compound	symmetry	case	theory	remark	result
surface reaction CH$_{3}$NH_ads → CH$_{3}$_ads + NH_ads over Ru(10$\bar{1}$1)	-	-	r2SCAN+rVV10//rev-vdW-DF2	not checked against measurements	reaction energy relative to isolated adsorbed species, without coadsorbate interactions -1.17 eV
bare (100) surface of TiN	-	ordered monolayer of the sulfonic acid C12H26O3S (R-SO3H → RSO3* + ½ H2, R = dodecyl), grafting density 3.74 molecules/nm², 1 per simulation cell	BEEF-vdW on rev-vdW-DF2 geometries	this kind of calculation missed its lab check; such changes were mostly too negative	WF shift vs. uncoated substrate 1.23 eV
α-quartz silicon(IV) oxide	-	S$_{\mathrm{O}}$, total magnetic moment 0 μB for q = +2 and 1 μB for q = +1	HISS	it has rearranged away from the named sites; the same atoms are lower as another defect; this method missed its lab check	(+1/+2) thermodynamic transition level above the valence band edge 0.66 eV; (+1/+2) thermodynamic transition level below the conduction band edge 8.32 eV
a Ga dangling bond (backed by three As) near the interface of Al2O3 on In0.5Ga0.5As(110)	-	0.8 Å into the In0.5Ga0.5As from interface 2, the lower (110) face of In0.5Ga0.5As against Al2O3	HISS	one site in one model; one charge is only metastable; the same calculation in HSE06 failed its lab check on Si and SiC	+1/0 CTL relative to the In$_{0.5}$Ga$_{0.5}$As VBM 1.44 eV; 0/-1 CTL relative to the In$_{0.5}$Ga$_{0.5}$As VBM 1.52 eV
the gas-phase reaction NCCHO → NCCO + H	-	-	CCSD(T)//PBE0-D3(BJ)	not checked against measurements	molar reaction enthalpy at 298 K 381.7 kJ mol⁻¹
tantalum heminitride	P$\bar{3}$1m, #162	O at a vacancy trap on the Ta sublattice, O coordination: 5 Ta + 2 N, incl. E$_{f}$(V_Ta) vs. elemental Ta, O source: H$_{2}$O, H$_{2}$ released	RPBE on rescaled r2SCAN geometries	not checked against measurements	E$_{sol}$ (no ZPE) 1.98 eV; solution energy with zero-point vibrational energy (ZPVE) evaluated at the r2SCAN level 1.77 eV
cleavage of adsorbed BH$_{2}$OC(CF$_{3}$)(CHC(CF$_{3}$)(O)) into surface-bound hexafluoroacetylacetonate and BH$_{2}$ on the (111) face of rhodium	-	hfac: hexafluoroacetylacetonate	rev-vdW-DF2	this method missed its lab check; a bond is so stretched that an adsorbate may be little more than its pieces; the barrier may be far too high, as the path may not begin at the reactant's lowest pose	activation energy from the adsorbed reactant 0.71 eV
decomposition C$_{2}$H$_{2}$* → CHC* + H* over Ni-terminated δ-Ni$_{2}$Si(100), indexed with b < a < c	-	-	rev-vdW-DF2	-	breaking C-H bond distance at the TS 1.88 angstrom; TS imaginary mode frequency with a frozen slab (absolute value) 562 cm⁻¹; Bader charge on the adsorbate in the transition state (net) -1.08 e; zero-point energy contribution to the forward activation barrier -0.17 eV
Al(CH$_{3}$)Cl on the mixed aluminum/scandium-terminated Al$_{3}$Sc (111) surface	-	-	rev-vdW-DF2	this method missed its lab check	ΔE$_{f}$ [Al(s), CH$_{4}$(g), HCl(g), H$_{2}$(g) reference] -1.71 eV
3C-SiC	F-43m	Sr on C's site	DD-RSH-CAM	a further charge may be stable	highest thermodynamically stable charge state 4 e; lowest charge state that is stable 0.00 e
argutite (germanium(IV) oxide)	-	Al$_{\mathrm{Ge}}$	HSE	-	shortest Al–O bond length, q = 0 1.83 angstrom; off-centre displacement of the Al atom at charge 0 0.09 angstrom; shortest Al–O bond length, q = -1 1.89 angstrom; off-centre displacement of the Al atom at charge -1 0.00 angstrom
tetragonal barium metatitanate	-	In$_{\mathrm{Ti}}$	r²SCAN	the perfect host is probably unstable at 0 K	Q$_{Bader}$(In), q = -1 1.97 e